DFT results

- tetragonal Cu₂RhTa (I4̄m2, #119): DFT-r2SCAN intensity reflection coefficient at 450 nm 52 %, intensity reflection coefficient at 550 nm 51 %, intensity reflection coefficient at 633 nm 53 %, intensity reflection coefficient at 650 nm 53 %
- tetragonal PdPt₂Zr (P4/mmm, #123): DFT-r2SCAN intensity reflection coefficient at 450 nm 63 %, intensity reflection coefficient at 550 nm 61 %, intensity reflection coefficient at 633 nm 62 %, intensity reflection coefficient at 650 nm 62 %
- tetragonal Mg₂Pt₉Zr (P4/mmm, #123): DFT-r2SCAN intensity reflection coefficient at 450 nm 69 %, intensity reflection coefficient at 550 nm 61 %, intensity reflection coefficient at 633 nm 56 %, intensity reflection coefficient at 650 nm 55 %
- monoclinic Au₂Pd₂Ti (P2₁/m, #11): DFT-r2SCAN intensity reflection coefficient at 450 nm 66 %, intensity reflection coefficient at 550 nm 58 %, intensity reflection coefficient at 633 nm 54 %, intensity reflection coefficient at 650 nm 54 %
- tetragonal Ba₂Pt₄SnZn₃ (P4̄m2, #115): DFT-r2SCAN intensity reflection coefficient at 450 nm 44 %, intensity reflection coefficient at 550 nm 60 %, intensity reflection coefficient at 633 nm 63 %, intensity reflection coefficient at 650 nm 63 %
- tetragonal Ba₂Sb₂Te (I4/mmm, #139): r²SCAN+rVV10 intensity reflection coefficient at 450 nm 24 %, intensity reflection coefficient at 550 nm 28 %, intensity reflection coefficient at 633 nm 52 %, intensity reflection coefficient at 650 nm 56 %
- monoclinic Br₅CaPt (C2/c, #15): r²SCAN+rVV10 intensity reflection coefficient at 450 nm 21 %, intensity reflection coefficient at 550 nm 27 %, intensity reflection coefficient at 633 nm 33 %, intensity reflection coefficient at 650 nm 34 %
- tetragonal Al₃HfPd₁₂ (P4/mmm, #123): DFT-r2SCAN intensity reflection coefficient at 450 nm 61 %, intensity reflection coefficient at 550 nm 63 %, intensity reflection coefficient at 633 nm 61 %, intensity reflection coefficient at 650 nm 60 %
- PuMnGe (P63/mmc): DFT-r2SCAN intensity reflection coefficient at 450 nm 49 %, intensity reflection coefficient at 550 nm 49 %, intensity reflection coefficient at 633 nm 51 %, intensity reflection coefficient at 650 nm 51 %
- orthorhombic AlPd₅Sc₂ (Pbam, #55): DFT-r2SCAN intensity reflection coefficient at 450 nm 55 %, intensity reflection coefficient at 550 nm 54 %, intensity reflection coefficient at 633 nm 53 %, intensity reflection coefficient at 650 nm 52 %
- Mg2Ag4In3 (R-3m): DFT-r2SCAN intensity reflection coefficient at 450 nm 71 %, intensity reflection coefficient at 550 nm 66 %, intensity reflection coefficient at 633 nm 64 %, intensity reflection coefficient at 650 nm 64 %
- Mg4Pd2In5 (P2/m): DFT-r2SCAN intensity reflection coefficient at 450 nm 79 %, intensity reflection coefficient at 550 nm 82 %, intensity reflection coefficient at 633 nm 83 %, intensity reflection coefficient at 650 nm 83 %
- cubic LiMgPdSb (F4̄3m, #216): DFT-r2SCAN intensity reflection coefficient at 450 nm 51 %, intensity reflection coefficient at 550 nm 46 %, intensity reflection coefficient at 633 nm 44 %, intensity reflection coefficient at 650 nm 43 %
- tetragonal Al₃Co₂Rh (P4/mmm, #123): DFT-r2SCAN intensity reflection coefficient at 450 nm 42 %, intensity reflection coefficient at 550 nm 48 %, intensity reflection coefficient at 633 nm 49 %, intensity reflection coefficient at 650 nm 49 %
- tetragonal AgAu₅Ge (P4/mmm, #123): DFT-r2SCAN intensity reflection coefficient at 450 nm 57 %, intensity reflection coefficient at 550 nm 70 %, intensity reflection coefficient at 633 nm 76 %, intensity reflection coefficient at 650 nm 77 %
- tetragonal Ga₂Sc₃ (I4/mcm, #140): DFT-r2SCAN intensity reflection coefficient at 450 nm 47 %, intensity reflection coefficient at 550 nm 51 %, intensity reflection coefficient at 633 nm 56 %, intensity reflection coefficient at 650 nm 57 %
- orthorhombic InPd₆Sc₅ (Immm, #71): DFT-r2SCAN intensity reflection coefficient at 450 nm 29 %, intensity reflection coefficient at 550 nm 38 %, intensity reflection coefficient at 633 nm 53 %, intensity reflection coefficient at 650 nm 57 %
- monoclinic CuYZn₁₁ (C2/m, #12): DFT-r2SCAN intensity reflection coefficient at 450 nm 65 %, intensity reflection coefficient at 550 nm 60 %, intensity reflection coefficient at 633 nm 62 %, intensity reflection coefficient at 650 nm 62 %
- orthorhombic RhYZn (Pnma, #62): DFT-r2SCAN intensity reflection coefficient at 450 nm 55 %, intensity reflection coefficient at 550 nm 56 %, intensity reflection coefficient at 633 nm 57 %, intensity reflection coefficient at 650 nm 57 %
- trigonal As₂Te (P3̄m1, #164): r²SCAN+rVV10 intensity reflection coefficient at 450 nm 77 %, intensity reflection coefficient at 550 nm 71 %, intensity reflection coefficient at 633 nm 70 %, intensity reflection coefficient at 650 nm 70 %
- rhombohedral CFe₃Ga (R3̄m, #166): DFT-r2SCAN intensity reflection coefficient at 450 nm 42 %, intensity reflection coefficient at 550 nm 42 %, intensity reflection coefficient at 633 nm 43 %, intensity reflection coefficient at 650 nm 43 %
- hexagonal LaMg₂Ni₃ (P6/mmm, #191): DFT-r2SCAN intensity reflection coefficient at 450 nm 49 %, intensity reflection coefficient at 550 nm 50 %, intensity reflection coefficient at 633 nm 50 %, intensity reflection coefficient at 650 nm 49 %
- monoclinic Pd₄PtTa (C2/m, #12): DFT-r2SCAN intensity reflection coefficient at 450 nm 60 %, intensity reflection coefficient at 550 nm 58 %, intensity reflection coefficient at 633 nm 57 %, intensity reflection coefficient at 650 nm 57 %
- Hf6Ni16Si7 (Fm-3m): DFT-r2SCAN intensity reflection coefficient at 450 nm 51 %, intensity reflection coefficient at 550 nm 55 %, intensity reflection coefficient at 633 nm 55 %, intensity reflection coefficient at 650 nm 53 %
- Ba6SeS3Br2 (C2/m): r²SCAN+rVV10 intensity reflection coefficient at 450 nm 8 %, intensity reflection coefficient at 550 nm 4 %, intensity reflection coefficient at 633 nm 1 %, intensity reflection coefficient at 650 nm 1 %
- orthorhombic Ag₂IrMg₈ (Immm, #71): DFT-r2SCAN intensity reflection coefficient at 450 nm 66 %, intensity reflection coefficient at 550 nm 59 %, intensity reflection coefficient at 633 nm 58 %, intensity reflection coefficient at 650 nm 60 %
- tetragonal Na₃CmF₈ (I4/mmm, #139): DFT-r2SCAN intensity reflection coefficient at 450 nm 9 %, intensity reflection coefficient at 550 nm 8 %, intensity reflection coefficient at 633 nm 6 %, intensity reflection coefficient at 650 nm 5 %
- Au14ZnSn (P4/mmm): DFT-r2SCAN intensity reflection coefficient at 450 nm 50 %, intensity reflection coefficient at 550 nm 65 %, intensity reflection coefficient at 633 nm 77 %, intensity reflection coefficient at 650 nm 79 %
- monoclinic Au₅Bi₂Sb₂ (C2/m, #12): r²SCAN+rVV10 intensity reflection coefficient at 450 nm 66 %, intensity reflection coefficient at 550 nm 71 %, intensity reflection coefficient at 633 nm 73 %, intensity reflection coefficient at 650 nm 73 %
- Y4Pd6Pt7 (Im-3m): DFT-r2SCAN intensity reflection coefficient at 450 nm 55 %, intensity reflection coefficient at 550 nm 54 %, intensity reflection coefficient at 633 nm 59 %, intensity reflection coefficient at 650 nm 60 %
- tetragonal AgO₂Sr (P4/mmm, #123): DFT-r2SCAN intensity reflection coefficient at 450 nm 16 %, intensity reflection coefficient at 550 nm 20 %, intensity reflection coefficient at 633 nm 51 %, intensity reflection coefficient at 650 nm 54 %
- tetragonal CuGa₂Ni₂ (P4/mbm, #127): DFT-r2SCAN intensity reflection coefficient at 450 nm 50 %, intensity reflection coefficient at 550 nm 49 %, intensity reflection coefficient at 633 nm 46 %, intensity reflection coefficient at 650 nm 46 %